At the PBE level, zinc-blende gallium mononitride (F-43m, cubic) shows a unit cell dimension a of 4.548 Å, a calculated density of 5.912 g/cm^3, an average nearest-neighbor distance of 1.969 Å and a shortest nearest-neighbor distance of 1.969 Å. In the lab, it shows a = 4.52 Å (cubic, 300 K) and a density of 6.095 g/cm³ (zincblende). At the LDA level, the (1 0 0) C54 titanium digermanide surface (Fddd, orthorhombic) (t_film = 7.4 Å) shows a mean density of states in a window of roughly ±0.2 eV centred on E_F of 0.842 states/eV per atom. At the PBE level, the (100) surface of TiSnO4 (I-4m2) (7.6 Å film) (remark: doubtful: it includes the strain energy of another functional's geometry) shows a surface energy γ of 0.59 J/m^2. According to LDA, the (001) surface of Sc4InN5 (I4/m) (6.8 Å film) has an EA of 3.18 eV.